Calculated properties

r²SCAN on r²SCAN+rVV10 geometries gives 2H-WSe2 (P63/mmc) with a substitutional As_Se density of 6.7×10²⁰ cm⁻³ (2.08% of the Se sublattice) (bulk layered material, ordered neutral dopants, lattice constants fixed at pristine r2SCAN+rVV10 values, SOC neglected) (remark: not checked against measurements) a shift of the valence band maximum on doping, referenced to the host atomic cores of 0.079 eV, a band-unfolding weight of the VBM state of 95 %, an As character of the VBM of 3.0 %, a doping-induced conduction band edge shift (aligned at the host cores) of 0.028 eV, a conduction-band-edge spectral weight after doping of 99 % and an arsenic character of the conduction band edge of 0.2 %.

r²SCAN + T-matrix and Boltzmann transport gives an Al dopant on a Si site in 4H-SiC (space group P63mc, #186) (4H structure, h site of the Si sublattice, defect charge -1, scattering by free carriers omitted, mean over directions) (remark: this method missed its lab check on dopants that give free carriers; the defect's scattering is probably a little low) a 300 K lattice thermal conductivity at a defect density of 1E17 cm-3 of 429 W/(m K), a κph (T = 300 K, n_def = 1 × 10¹⁸ cm⁻³) of 428 W/(m K), a lattice heat conductivity for 1 × 10¹⁹ defects per cubic centimeter at 300 K of 423 W/(m K), a κ_latt(300 K) at a defect concentration of 1×10²⁰ cm⁻³ of 387 W/(m K) and a lattice part of the thermal conductivity at 300 K with 1 × 10²¹ defects per cm³ of 272 W/(m K).

PBEsol on HSE06 geometries predicts that a Fe interstitial defect in beta-Si3N4 (spin-1 center in the 0 charge state, symmetry close to S6) has a net spin magnetization summed over all Fe sites of 2.15 electrons, a net spin magnetization summed over all N sites of -0.02 electrons and a net spin magnetization summed over all Si sites of -0.13 electrons.

scalar-relativistic r²SCAN predicts that an isolated pair of neutral Na and Rb atoms (lowest electronic state found, positive if the Rb end is positive) has an electric dipole moment at an internuclear distance of 0.5 Å of 3.30 D, an electric dipole moment at an internuclear distance of 0.6 Å of 1.65 D, an electric dipole moment at an internuclear distance of 0.7 Å of 2.30 D, an electric dipole moment at an internuclear distance of 0.8 Å of 2.21 D, an electric dipole moment at an internuclear distance of 0.9 Å of 2.71 D and an electric dipole moment at an internuclear distance of 1 Å of 2.60 D.

optB88-vdW//rev-vdW-DF2 predicts that the reaction Rh(Cp)* + H* → Rh* + CpH* on Si-terminated MnP-type RhSi(011) (axes b < a < c) (remark: the same calculation in rev-vdW-DF2 missed its lab check; the path may rise further; only an estimate, as no saddle converged) has a ΔE‡ from the separately adsorbed reactants of 2.32 eV.

HSE06-D3(BJ)//r²SCAN+rVV10 gives the reaction Al(Me2amd)* + F* + H(Me2amd)(g) → Al(Me2amd)2* + HF(g) (Me2amd = N,N'-dimethylacetamidinate) at a top Al atom (originally bonded to 5 F) on α-AlF3(11-20) (1.39 nm² cell) (remark: not checked against measurements) a ΔE_rxn for the ligand-uptake step of -0.40 eV.

optB86b-vdW on r²SCAN geometries gives Co diffusing by the vacancy mechanism in TaSi2 (space group P6222, #180) (Ta-site substitutional–vacancy pair, vacancy also on the Ta site) (remark: the same calculation in r2SCAN missed its lab check; an upper bound; a lower path may be missing) an activation energy for diffusion with a frozen-in vacancy concentration of 4.88 eV.

r²SCAN+rVV10//rev-vdW-DF2 gives the elementary step BH2OC(CH3)(CHC(CH3)(O))* → BHOC(CH3)(CHC(CH3)(O))* + H* over the Co(0001) slab (remark: not checked against measurements) a reaction energy at infinite separation of the adsorbed species of -0.15 eV.

r²SCAN+rVV10 predicts that polar orthorhombic (Pca21) HfO2 with Y on 12.5% of the cation sites and compensating vacancies on 3.12% of the O sites, with the dopants clustered on neighbouring sites (stress-free, Hf28Y4O62 cell) has a Bader charge of Y (average) of 2.24 e, a Bader charge of Hf (average) of 2.72 e and a Bader charge of O (average) of -1.37 e.

PBEsol on r²SCAN+rVV10 geometries gives an MFM capacitor at 0 V (ferroelectric: tetragonal P4mm BaTiO3 (001), both electrodes: Pd (001)) (17 cation planes thick, ending in TiO2, fcc Pd strained to fit the film, abrupt single-domain model) (remark: the same calculation in r2SCAN+rVV10 missed its lab check; carriers spilled into the film in r2SCAN+rVV10, so barriers and fields reflect a pinned band edge, not the interface; includes any change in the interface's bonding) an n-type SBH difference between polarization states (away from minus toward the electrode) of 0.55 eV.

DFT (PBEsol) gives wurtzite AlN co-doped with Ca (33.3% of cation sites) and Ta (16.7% of cation sites) (zero external stress, random alloy modelled by one Al24Ca16Ta8N48 SQS) a static k value perpendicular to the c-axis at fixed strain of 12.69 and an ε33^S (static) of 14.38.

harmonic transition-state theory on r²SCAN+rVV10//rev-vdW-DF2 gives the Rh(CH2CHCH2)2 + H → Rh(CH2CHCH2) + CH3CHCH2 reaction with all species adsorbed on Al/Rh-terminated RhAl(110) (remark: the same calculation in rev-vdW-DF2 missed its lab check on barriers) a log10 of the forward rate constant in site⁻¹ s⁻¹ at 200 °C and unit coverages of 2.7, a log10 of the forward rate constant in site⁻¹ s⁻¹ at 300 °C and unit coverages of 4.7, a log10 of the forward rate constant in site⁻¹ s⁻¹ at 400 °C and unit coverages of 6.0 and a log10 of the reverse rate coefficient in s⁻¹ per surface site at 300 °C, for unit coverages of the reacting species of 7.6.

r²SCAN ΔSCF gives a F interstitial defect adjacent to a Zr dopant on a Si site in α-quartz SiO2 (charge -1, atom: Zr with 4 O at 1.97 to 2.02 Å and 1 F at 2.01 Å, part of the defect) (remark: such values missed their lab check, which had only other elements) a Zr 3d BE shift referenced to the zirconium-on-silicon defect with charge 0 of -1.29 eV, an initial-state Zr 3d binding-energy shift with respect to the Zr_Si defect with charge 0 of -1.29 eV and a final-state screening term in ΔEB(Zr 3d) relative to Zr_Si(q = 0) of 0.00 eV.

r²SCAN+rVV10 predicts that the reaction H* + Br* → HBr(g) (recombinative desorption) at the two atoms of one dimer (Si-H and Ge-Br) on (001)-(2×1) surface of Si, clean away from the reaction site (2.36 nm² surface cell) (remark: this method missed its lab check on barriers; a lower path may exist; no saddle was found) has a barrier height of 2.50 eV.

optB88-vdW//rev-vdW-DF2 gives the NH3 + I → NH2 + HI reaction with all species adsorbed on Al/Co-terminated CoAl(110) (remark: not checked against measurements) a reaction energy at infinite separation of the adsorbed species of 1.77 eV.

RPBE//r²SCAN+rVV10 predicts that the etch step (*Ge)2(*SiCl)SiCl + HCl(g) → (*Ge)(*SiCl)SiCl2 + *GeH (HCl breaking the Si-Ge back bond; Ge in place of two of the site's Si neighbours) on Cl-terminated Si(100)-(2×1) (one Cl per dimer atom) (1.18 nm² surface cell) (remark: r2SCAN+rVV10 missed its lab check on barriers) has a barrier height ΔE‡ above the adsorbed pre-reaction complex of 2.23 eV, a transition-state energy relative to the separated reactants of 2.30 eV, a reverse barrier of 1.25 eV and an effective activation energy Ea,eff (greatest rise from any state to any later state) of 2.30 eV.

harmonic transition-state theory on RPBE//rev-vdW-DF2 predicts that the decomposition CH2CH* → CH2C* + H* over Al-terminated γ-TiAl(110) has a log10(kf/s⁻¹) at 200 °C of 10.6, a log10(kf/s⁻¹) at 300 °C of 11.1, a log10(kf/s⁻¹) at 400 °C of 11.4 and a log10 of the reverse rate coefficient in s⁻¹ per surface site at 300 °C, for unit coverages of the reacting species of 6.6.

TASK predicts that an O vacancy with added 2 H near the interface of amorphous SiO2 on amorphous InGaZnO4 (model 2) (1.7 Å into the a-SiO2 from interface 1) (remark: one site in one model; one charge is only metastable; the passivant doesn't stay bonded at the defect; includes a wider rearrangement of the stack; an unsure charge correction; its depth differs with its charge; the same calculation in HSE06 missed its lab check) has a (+4/+3) charge transition level above the a-InGaZnO4 VBM of 4.25 eV.

a collision-limit estimate on PBE0-D3(BJ) gives the gas-phase reaction SbEt2 → SbEt + Et (remark: not checked against measurements) an upper-bound log10 k(p→∞) at 200 °C, with k in s⁻¹ of -3.0, an upper-bound log10 k(p→∞) at 300 °C, with k in s⁻¹ of 0.9 and an upper-bound log10 k(p→∞) at 400 °C, with k in s⁻¹ of 3.7.

scalar-relativistic CCSD(T) predicts that a two-atom system of uncharged Cl and Ca in free space (most stable electronic state found, E = 0 for the dissociated atoms) (remark: not checked against measurements) has an interatomic potential at 0.15 Å of 11746.8 eV, an interatomic potential at 0.2 Å of 6746.9 eV, an interatomic potential at 0.25 Å of 4317.8 eV, an interatomic potential at 0.3 Å of 2942.9 eV, an interatomic potential at 0.35 Å of 2020.1 eV and an interatomic potential at 0.4 Å of 1432.5 eV.

ωB97M-V//r²SCAN+rVV10 gives the etch reaction HfF4(s) + 2 HBr(g) → HfF2Br2(g) + 2 HF(g) of bulk HfF4 (space group C2/c) (remark: only r2SCAN+rVV10 has a lab check's verdict) an energy of the overall reaction per atom removed of 3.14 eV.

r²SCAN+rVV10 predicts that the reaction 1/2 Cl2(g) → Cl(surface) on TiN(111), with a full layer of O in the places of the next N, after adsorbing 12.9 Cl per nm² (0.93 nm² surface cell) (remark: not checked against measurements; a rebuilt layer, which a real surface needn't reach) has a mean ΔE_rxn from zero up to this coverage of -1.39 eV and an average reaction energy from 9.7 per nm² to this coverage of -0.85 eV.

r²SCAN+rVV10 gives a slab model of the monoclinic Hf0.5Zr0.5O2 (001) surface (P21/c, free-standing, 6 cation layers) (alternating Hf/Zr layers, coverage of 2 NH3 per 27 Å² surface cell on each side) (remark: not checked against measurements; sensitive to the arrangement of H) an absolute vacuum-level difference between the two surfaces of 0.18 eV and an ionization potential change ΔI compared with the bare slab (bulk valence band top to vacuum level, both faces averaged) of -3.08 eV.

scalar-relativistic MP2 gives a two-atom system of uncharged F and Ta in free space (most stable electronic state found, E = 0 for the dissociated atoms) (remark: not checked against measurements) an interatomic potential at 0.2 Å of 10257.6 eV, an interatomic potential at 0.25 Å of 6282.0 eV, an interatomic potential at 0.3 Å of 4060.9 eV, an interatomic potential at 0.35 Å of 2692.6 eV, an interatomic potential at 0.4 Å of 1846.2 eV and an interatomic potential at 0.45 Å of 1307.2 eV.